Q: What does r²SCAN give for CaLaCuGe3 in Fmmm?
A: The field gradient Vzz (Ca) is 0.28 ×10²¹ V/m², the field gradient's asymmetry (Ca) is 0.09, the quadrupole coupling size (Ca) is 0.274 MHz, the highest NQR line (Ca) is 0.059 MHz, the field gradient Vzz (La) is -2.05 ×10²¹ V/m² and the field gradient's asymmetry (La) is 0.12.